Compound & Space group & Theory & Remark & E_form [eV atom⁻¹] \\
\hline
Zr2Ti2PdPt3Si4 & Fmm2, No. 42 & HSE06 hybrid DFT & - & -1.07 \\
Rb4HgP2 & R-3m, No. 166 & MACE-MPA-0 (machine-learned potential) & - & -0.34 \\
SnPb3Se2Te2 & Fmm2 & WC & - & -0.44 \\
V2Tl & I4/mmm, No. 139 & RPA@r2SCAN & - & 0.20 \\
Li2GeO3 (lithium metagermanate) & P212121, No. 19 & HSE06 hybrid DFT & - & -1.93 \\
ScPtZn & I4mm, No. 107 & PET-OMat-S (machine-learned potential) & - & -0.86 \\
HfVSi2O7 & C2, No. 5 & TM & doubtful: it includes the strain energy of another functional's geometry & -2.86 \\
AgMgSn & I4mm, No. 107 & HSE06 hybrid DFT & doubtful: it relaxed to a cell whose proportions differ from the given one's by over 8% & -0.05 \\
KTl2InF4 & Pm & PBEsol+D3 & - & -2.14 \\
La5LuBi2O6 & Cm & MACE-MPA-0 (machine-learned potential) & - & -2.88 \\
ScSeF & P4/nmm & SCAN & doubtful: it includes the strain energy of another functional's geometry & -2.84 \\
Ga3As3Te4Se2 & P-1 & r2SCAN meta-GGA & - & -0.05 \\